Calculated properties

interstitial O near the a-La2O3/a-SiO2 interface, located 2.7 Å from interface 1 within a-La2O3, at q = 0 bonded to 2 La + 1 O, at q = -2 bonded to 3 La + 1 Si; DFT-HSE06 (remark: one site in one model; a metastable level; includes a wider rearrangement of the stack; the defect moves or rebonds away from this site; not converged with the cell's size; this method missed its lab check); defect level (-1/-2) above EV of a-La2O3: 1.20 eV; energy from the -1/-2 transition level up to the amorphous La2O3 CBM: 3.52 eV; defect level (-1/-2) above EV of a-SiO2: 3.30 eV; energy from the -1/-2 transition level up to the amorphous SiO2 CBM: 4.17 eV
oxygen vacancy (V_O) close to the interface between amorphous La2O3 and amorphous HfO2, d = 2.3 Å from interface 1 into a-HfO2, local coordination 3 × Hf; DFT-r2SCAN (remark: one site in one model; the same calculation in HSE06 missed its lab check); defect level (+1/0) above EV of a-La2O3: 2.92 eV